Calculated properties

According to DFT-PBE, PbSi5N8 (Pm) has a calculated band gap of 1.5 eV.
According to rVV10, CrBr2 (C2/m) (at 3 GPa) (remark: not the ground state) has a lowest optical phonon at the zone centre (negative if imaginary) of 81.47 cm⁻¹.